Ag16Al7B8O32Sc (space group I-4)
functional: HSE06
calculated E_gap with SO coupling: 2.12 eV
D_calc: 6.00 g/cm³
decomposition energy (negative if stable): 81 meV per atom

CaO5Sr4 (space group I4/m)
functional: r2SCAN
incompressibility: 97 GPa

Al7CrO48W12 (space group P1)
functional: r2SCAN
enthalpy of formation: -2.56 eV atom⁻¹

AlCeCu4 (space group Cmmm), (201) slab
functional: PBEsol
surface energy per unit area: 1.63 J/m^2

Fe2TiO5 (space group Cmcm), face: (0 1 1)
functional: a search for surface states (r2SCAN+U+rVV10)
calculated total extent of surface states into the band gap: 0.17 eV
calculated in-gap extent of occupied surface states above the bulk VBM: 0.14 eV
calculated extension of empty surface states into the gap from the conduction band edge: 0.03 eV

Cu3SbTe4 (space group I-42m), interstitial S atom (S_i)
functional: r2SCAN+rVV10
remark: with the framework broken
S binding energy (one added atom): -1.08 eV

PrO(NO3) (space group Pcca)
functional: r2SCAN+D4
incompressibility: 62 GPa

GePd4 (space group P-1)
functional: r2SCAN
volume: 15.0 Å^3/atom

Nb5Ta2Ti4 (space group P-1), (01-3) slab
functional: r2SCAN
vacuum work function: 4.32 eV

Cs2BaNb2O7 (space group C2/m)
functional: r2SCAN
magnetic moment: 0.00 μ_B/atom

OScTi (space group P4/nmm), (001) slab
functional: r2SCAN
r²SCAN adsorption energy of H: -0.233 eV

Co4Pt (space group I4/m), (121) slab
functional: r2SCAN
remark: on (121), O next to Co, H to Co and Pt
Ea(H2O* dissociation, r2SCAN): 0.76 eV
r²SCAN barrier height Eb for dissociative chemisorption of gaseous H2O: 0.30 eV
r2SCAN dissociative adsorption energy of H2O (adjacent fragments): -0.94 eV
ETS(H2O dissociation, r²SCAN): 0.3 eV

AsSiTa (space group P4/nmm)
functional: r2SCAN+rVV10
enthalpy of formation: -0.57 eV atom⁻¹

CoFe4O8Zn (space group R3m), element: O
functional: r2SCAN+U
surface V_O formation energy: 2.62 eV

BaN2Si (space group Cmce)
functional: r2SCAN
DOS effective mass of electrons mde: 2.48 m_0
valence-band DOS effective mass: 1.27 m_0
smallest splitting between the lowest and next conduction bands near the conduction band minimum: 0.00 eV
electron effective mass in the lightest direction: 0.80 m_0
maximum directional electron effective mass: 1.15 m_0
absolute CBM offset between spin channels: 0.00 eV

CeSTe2 (space group Cmcm), (010) slab
functional: RPBE
E_ads(H) from RPBE: 1.46 eV